| Formula | Symmetry | System | Functional | Result |
|---|---|---|---|---|
| beta-Ag2Te | P21/c | iodine replacing tellurium, site fraction 1/8 | vdW-DF-cx | calculated highest occupied to lowest unoccupied eigenvalue gap 0.000 eV |
| Cd3Se2Te | Cmc21 | antimony replacing selenium, site fraction 1/12 | PBE0 | calculated highest occupied to lowest unoccupied eigenvalue gap 1.044 eV; total magnetic moment per cell 1 μB; maximum atom-resolved spin moment 0.239 μB |
| tetragonal InAgSe2 | - | - | GGA-PBE | calculated highest occupied to lowest unoccupied eigenvalue gap 0.023 eV |
| orthorhombic HgO | - | neutral vacancy on the mercury sublattice, calculated in a cell of 32 atoms | HSE06@PBE | calculated highest occupied to lowest unoccupied eigenvalue gap 1.622 eV |
| ordered Sn0.25Si0.75 | R3m | arsenic replacing silicon (next to 3 Si and 1 Sn), +3% (0001) biaxial strain ({111} of the parent cubic lattice), 1 out of 21 replaced | GGA-PBEsol | calculated highest occupied to lowest unoccupied eigenvalue gap 0.000 eV |
| In2PO5 | P-1 | arsenic replacing oxygen (site 1 of 5), site fraction 1/20 | PBE0@PBE | calculated highest occupied to lowest unoccupied eigenvalue gap 1.479 eV; total magnetic moment per cell 0.994 μB; maximum atom-resolved spin moment 0.247 μB |
| InSc5N6 | Cmmm | neutral vacancy on the nitrogen sublattice (site 4 of 4), calculated in a cell of 24 atoms | GGA-PBE | calculated highest occupied to lowest unoccupied eigenvalue gap 0.000 eV |
| cubic Laves phase PbAu2 | - | neutral vacancy on the gold sublattice, calculated in a cell of 24 atoms | r²SCAN | calculated highest occupied to lowest unoccupied eigenvalue gap 0.000 eV |